Compound & Symmetry & System & Method & Remark & Result \\
\hline
gaseous Mo(O)H⁺ & - & triplet, cation of: hydridooxomolybdenum & ωB97M-V//ωB97X-D3(BJ) & the singlet is spin-contaminated, so the true gap may differ much & triplet-to-singlet electronic energy change 0.21 eV \\
Si2N2O & Cmc21 & O on N's site, charge 0, spin 1/2, about C1 symmetry, nucleus: N with 3 Si at 1.73 to 1.74 Å, 2.67 Å from the atom with the most spin & PBEsol on HSE06 geometries & this charge is never the stable one & isotropic part of the nitrogen-14 hyperfine tensor 8.08 MHz; dipolar hyperfine coupling T of ¹⁴N (A∥ = A_iso + 2T) 2.50 MHz; ¹⁴N quadrupole coupling constant e²qQ/h -1.81 MHz; local spin population from Voronoi analysis 0.059 electrons \\